Calculated properties

We ran HSE06 on r2SCAN geometries on an In atom (with a share of the trapped electrons; neighbours O at 2.16, 2.18, 2.43 and 2.59 Å; nearest metal Ga at 2.75 Å; 1.73 Å from the defect) at an O vacancy holding one H (charge -1; as H on metal; the missing O was bonded to 1 In, 1 Ga and 1 Zn; nearest metals Ga at 1.4 Å, In at 1.7 Å, Zn at 2.2 Å, Zn at 3.3 Å and In at 3.5 Å) in amorphous-phase InGaZnO4 (remark: such values missed their lab check, which had only other elements; a learned potential made the glass; metals trap two of the electrons, and in HSE06 such forms are almost never as stable as charge +1) and found that its quadrupole coupling C_Q of ¹¹⁵In is -355 MHz and its field-gradient asymmetry η is 0.70.
We ran HSE06 on r2SCAN geometries on an In atom (neighbours O at 2.15, 2.18, 2.19 and 2.42 Å; H at 1.80 Å; nearest metal In at 3.19 Å; 1.8 Å from the defect) at an O vacancy holding two H (charge +2; as one H on metal and a hydroxyl; the missing O was bonded to 4 In; nearest metals In at 2.0 Å, In at 2.3 Å, In at 2.4 Å, In at 3.0 Å and In at 3.7 Å) in amorphous-phase In2O3 (remark: such values missed their lab check, which had only other elements; a learned potential made the glass) and found that its quadrupole coupling C_Q of ¹¹⁵In is -355 MHz and its field-gradient asymmetry η is 0.51.
We ran HSE06 on r2SCAN geometries on an In atom (bonded to 4 O; 3.52 Å from the defect) at an O vacancy (charge 0; the missing O was bonded to 3 In and 1 Zn; nearest metals Zn at 1.7 Å, In at 2.1 Å, In at 2.1 Å, In at 2.6 Å and In at 3.5 Å) in amorphous In-Ga-Zn oxide (In:Ga:Zn = 2:1:1) (remark: such values missed their lab check, which had only other elements; a learned potential made the glass) and found that its quadrupole coupling C_Q of ¹¹⁵In is 279 MHz.
When an In atom (bonded to 5 O; to 6 O without the defect; 3.06 Å from the defect) at interstitial H (charge +1; as a hydroxyl; nearest metals Ga at 2.4 Å, Ga at 2.4 Å, In at 2.9 Å, In at 3.1 Å and Ga at 3.1 Å) in amorphous indium gallium zinc oxide with an atomic ratio of In:Ga:Zn = 2:2:1 is calculated with LAK on r2SCAN geometries (remark: such values missed their lab check, which had only other elements; a learned potential made the glass), the quadrupole coupling C_Q of ¹¹⁵In is 162 MHz.
When an In atom (with a share of the trapped electrons; neighbours O at 2.11, 2.19, 2.30 and 2.46 Å; nearest metal In at 2.93 Å; 3.68 Å from the defect) at interstitial H (charge -1; as a hydroxyl; nearest metals Ga at 2.3 Å, In at 2.5 Å, In at 2.7 Å, In at 2.7 Å and In at 2.9 Å) in amorphous In-Ga-O with In:Ga = 1:1 is calculated with LAK on r2SCAN geometries (remark: such values missed their lab check, which had only other elements; a learned potential made the glass; metals trap two of the electrons, and in HSE06 such forms are almost never as stable as charge +1), the quadrupole coupling C_Q of ¹¹⁵In is -324 MHz and the field-gradient asymmetry η is 0.64.
When an In atom (bonded to 6 O; 3.35 Å from the defect) at interstitial H (charge -1; as H on metal; nearest metals In at 1.8 Å, In at 1.9 Å, Ga at 3.1 Å, Ga at 3.3 Å and In at 3.3 Å) in amorphous indium gallium zinc oxide with an atomic ratio of In:Ga:Zn = 10:1:1 is calculated with r2SCAN (remark: such values missed their lab check, which had only other elements; a learned potential made the glass; usually not the lowest form at this charge; includes a lasting rearrangement of the glass; the sign means little, as η is near 1), the quadrupole coupling C_Q of ¹¹⁵In is -142 MHz and the field-gradient asymmetry η is 0.91.
When an In atom (bonded to 5 O; 3.61 Å from the defect) at an O vacancy holding two H (charge 0; as two H on metals; the missing O was bonded to 2 In and 2 Zn; nearest metals Zn at 1.9 Å, In at 2.1 Å, In at 2.2 Å, Zn at 3.0 Å and Zn at 3.3 Å) in amorphous In-Zn-O with In:Zn = 1:2 is calculated with HSE06 on r2SCAN geometries (remark: such values missed their lab check, which had only other elements; a learned potential made the glass; the sign means little, as η is near 1), the quadrupole coupling C_Q of ¹¹⁵In is -138 MHz.
We ran HSE06 on r2SCAN geometries on an In atom (bonded to 6 O; to 5 O without the defect; 2.67 Å from the defect) at interstitial H (charge +1; as a hydroxyl; nearest metals In at 2.6 Å, In at 2.7 Å, In at 2.8 Å, In at 2.9 Å and In at 3.0 Å) in amorphous In-Ga oxide (In:Ga = 3:1) (remark: such values missed their lab check, which had only other elements; a learned potential made the glass; includes a lasting rearrangement of the glass) and found that its quadrupole coupling C_Q of ¹¹⁵In is -195 MHz.
We ran r2SCAN on an In atom (bonded to 5 O at 2.00 to 2.29 Å) in amorphous In-Ga-Zn oxide (In:Ga:Zn = 1:1:4) (defect-free, quenched sample 3) (remark: such values missed their lab check, which had only other elements; a learned potential made the glass) and found that its quadrupole coupling C_Q of ¹¹⁵In is -203 MHz and its field-gradient asymmetry η is 0.47.
We ran LAK on r2SCAN geometries on an In atom (neighbours O at 2.03, 2.11, 2.15, 2.27, 2.44 and 2.52 Å; nearest metal Zn at 3.27 Å; 2.04 Å from the defect) at an O vacancy (charge +2; the missing O was bonded to 3 In and 2 Zn; nearest metals In at 2.0 Å, In at 2.4 Å, Zn at 2.5 Å, Zn at 2.7 Å and In at 2.7 Å) in amorphous In-Zn-O with In:Zn = 1:1 (remark: such values missed their lab check, which had only other elements; a learned potential made the glass) and found that its quadrupole coupling C_Q of ¹¹⁵In is -334 MHz and its field-gradient asymmetry η is 0.59.
We ran r2SCAN on an In atom (bonded to 5 O; 3.18 Å from the defect) at interstitial H (charge +1; as a hydroxyl; nearest metals Zn at 2.2 Å, Zn at 2.4 Å, Zn at 2.4 Å, Ga at 2.6 Å and Zn at 2.8 Å) in amorphous indium gallium zinc oxide with an atomic ratio of In:Ga:Zn = 1:3:6 (remark: such values missed their lab check, which had only other elements; a learned potential made the glass; includes a lasting rearrangement of the glass) and found that its quadrupole coupling C_Q of ¹¹⁵In is 259 MHz and its field-gradient asymmetry η is 0.58.
We ran HSE06 on r2SCAN geometries on an In atom (with a share of the trapped electrons; neighbours O at 2.25, 2.30, 2.35, 2.56 and 2.64 Å; nearest metal Zn at 2.84 Å; 3.27 Å from the defect) at interstitial H (charge -1; as a hydroxyl; nearest metals Ga at 2.3 Å, Zn at 2.6 Å, Ga at 2.7 Å, Zn at 2.9 Å and Zn at 3.3 Å) in amorphous indium gallium zinc oxide with an atomic ratio of In:Ga:Zn = 1:3:2 (remark: such values missed their lab check, which had only other elements; a learned potential made the glass; metals trap two of the electrons, and in HSE06 such forms are almost never as stable as charge +1) and found that its quadrupole coupling C_Q of ¹¹⁵In is -227 MHz and its field-gradient asymmetry η is 0.43.
When an In atom (bonded to 5 O at 2.07 to 2.22 Å) in amorphous indium gallium zinc oxide with an atomic ratio of In:Ga:Zn = 4:1:1 (melt-quench model no. 2, without defects) is calculated with r2SCAN (remark: such values missed their lab check, which had only other elements; a learned potential made the glass), the quadrupole coupling C_Q of ¹¹⁵In is 263 MHz and the field-gradient asymmetry η is 0.46.
When an In atom (bonded to 5 O and 1 H; to 5 O without the defect; 1.95 Å from the defect) at an O vacancy holding two H (charge +2; as one H on metal and a hydroxyl; the missing O was bonded to 1 In, 2 Ga and 1 Zn; nearest metals Zn at 1.8 Å, In at 2.0 Å, Ga at 2.4 Å, Ga at 2.8 Å and Ga at 3.2 Å) in amorphous indium gallium zinc oxide with an atomic ratio of In:Ga:Zn = 1:2:1 is calculated with HSE06 on r2SCAN geometries (remark: such values missed their lab check, which had only other elements; a learned potential made the glass; includes a lasting rearrangement of the glass; the sign means little, as η is near 1), the quadrupole coupling C_Q of ¹¹⁵In is 109 MHz.
We ran r2SCAN with semicore states on an In atom (bonded to 6 O at 2.10 to 2.35 Å) (the lower in coupling of 2 such) in amorphous indium gallium zinc oxide with an atomic ratio of In:Ga:Zn = 5:1:6 (melt-quench model no. 2, without defects) (remark: such values missed their lab check, which had only other elements; a learned potential made the glass) and found that its quadrupole coupling C_Q of ¹¹⁵In is 206 MHz.
We ran HSE06 on r2SCAN geometries on an In atom (bonded to 6 O; 3.73 Å from the defect) at an O vacancy (charge +2; the missing O was bonded to 2 In and 2 Zn; nearest metals Zn at 1.8 Å, In at 2.3 Å, Zn at 2.9 Å, In at 2.9 Å and Zn at 3.2 Å) in amorphous indium gallium zinc oxide with an atomic ratio of In:Ga:Zn = 2:1:2 (remark: such values missed their lab check, which had only other elements; a learned potential made the glass) and found that its quadrupole coupling C_Q of ¹¹⁵In is 234 MHz.
We ran r2SCAN on an In atom (bonded to 6 O; to 5 O without the defect; 2.85 Å from the defect) at interstitial H (charge -1; as a hydroxyl; nearest metals Zn at 2.5 Å, Zn at 2.6 Å, Zn at 2.6 Å, In at 2.9 Å and In at 2.9 Å) in amorphous indium gallium zinc oxide with an atomic ratio of In:Ga:Zn = 5:1:3 (remark: such values missed their lab check, which had only other elements; a learned potential made the glass; metals trap two of the electrons, and in HSE06 such forms are almost never as stable as charge +1; includes a lasting rearrangement of the glass) and found that its quadrupole coupling C_Q of ¹¹⁵In is -244 MHz and its field-gradient asymmetry η is 0.75.
When an In atom (bonded to 5 O at 2.03 to 2.28 Å) in amorphous In-Ga-Zn oxide (In:Ga:Zn = 3:1:2) (defect-free, quenched sample 6) is calculated with r2SCAN with semicore states (remark: such values missed their lab check, which had only other elements; a learned potential made the glass), the quadrupole coupling C_Q of ¹¹⁵In is -345 MHz.
When an In atom (bonded to 5 O; 3.76 Å from the defect) at an O vacancy holding one H (charge +1; as H on metal; the missing O was bonded to 1 In, 1 Ga and 2 Zn; nearest metals Zn at 1.9 Å, Zn at 2.0 Å, Ga at 2.9 Å, Ga at 3.0 Å and In at 3.7 Å) in amorphous indium gallium zinc oxide with an atomic ratio of In:Ga:Zn = 4:2:3 is calculated with r2SCAN (remark: such values missed their lab check, which had only other elements; a learned potential made the glass; includes a lasting rearrangement of the glass), the quadrupole coupling C_Q of ¹¹⁵In is 246 MHz and the field-gradient asymmetry η is 0.39.
We ran HSE06 on r2SCAN geometries on an In atom (bonded to 6 O at 2.12 to 2.27 Å) in amorphous In-Zn-O with In:Zn = 1:5 (melt-quench model no. 2, without defects) (remark: such values missed their lab check, which had only other elements; a learned potential made the glass) and found that its quadrupole coupling C_Q of ¹¹⁵In is 94 MHz.
When an In atom (bonded to 6 O; 3.68 Å from the defect) at an O vacancy holding one H (charge +1; as H on metal; the missing O was bonded to 3 In and 1 Zn; nearest metals Zn at 2.2 Å, In at 2.2 Å, In at 2.3 Å, In at 2.3 Å and Zn at 3.4 Å) in amorphous In-Zn-O with In:Zn = 2:1 is calculated with HSE06 on r2SCAN geometries (remark: such values missed their lab check, which had only other elements; a learned potential made the glass), the quadrupole coupling C_Q of ¹¹⁵In is 230 MHz.
When an In atom (bonded to 5 O; 3.13 Å from the defect) at interstitial H (charge +1; as a hydroxyl; nearest metals In at 2.6 Å, Ga at 2.6 Å, In at 2.8 Å, In at 3.1 Å and In at 3.1 Å) in amorphous indium gallium zinc oxide with an atomic ratio of In:Ga:Zn = 3:2:1 is calculated with HSE06 on r2SCAN geometries (remark: such values missed their lab check, which had only other elements; a learned potential made the glass; includes a lasting rearrangement of the glass), the quadrupole coupling C_Q of ¹¹⁵In is -220 MHz.
We ran LAK on r2SCAN geometries on an In atom (bonded to 5 O and 1 H; to 6 O without the defect; 2.37 Å from the defect) at an O vacancy holding one H (charge -1; as H on metal; the missing O was bonded to 3 In and 1 Ga; nearest metals Ga at 1.4 Å, In at 2.0 Å, In at 2.5 Å, In at 3.6 Å and Ga at 3.9 Å) in amorphous indium gallium zinc oxide with an atomic ratio of In:Ga:Zn = 3:1:1 (remark: such values missed their lab check, which had only other elements; a learned potential made the glass; metals trap two of the electrons, and in HSE06 such forms are almost never as stable as charge +1) and found that its quadrupole coupling C_Q of ¹¹⁵In is -227 MHz.
We ran HSE06 on r2SCAN geometries on an In atom (bonded to 5 O at 2.07 to 2.22 Å) in amorphous indium gallium zinc oxide with an atomic ratio of In:Ga:Zn = 1:1:2 (melt-quench model no. 3, without defects) (remark: such values missed their lab check, which had only other elements; a learned potential made the glass) and found that its quadrupole coupling C_Q of ¹¹⁵In is -174 MHz.
When an In atom (bonded to 5 O; 3.08 Å from the defect) at interstitial H (charge -1; as H on metal; nearest metals In at 1.9 Å, In at 1.9 Å, Zn at 2.8 Å, Zn at 2.9 Å and In at 3.1 Å) in amorphous In-Zn-O with In:Zn = 5:1 is calculated with LAK on r2SCAN geometries (remark: such values missed their lab check, which had only other elements; a learned potential made the glass; usually not the lowest form at this charge; includes a lasting rearrangement of the glass), the quadrupole coupling C_Q of ¹¹⁵In is 192 MHz.
We ran r2SCAN on an In atom (bonded to 5 O; 3.96 Å from the defect) at an O vacancy (charge +2; the missing O was bonded to 1 In and 2 Ga; nearest metals Ga at 2.1 Å, Ga at 2.3 Å, Ga at 2.5 Å, In at 2.9 Å and Ga at 2.9 Å) in amorphous indium gallium zinc oxide with an atomic ratio of In:Ga:Zn = 1:4:1 (remark: such values missed their lab check, which had only other elements; a learned potential made the glass) and found that its quadrupole coupling C_Q of ¹¹⁵In is -241 MHz and its field-gradient asymmetry η is 0.63.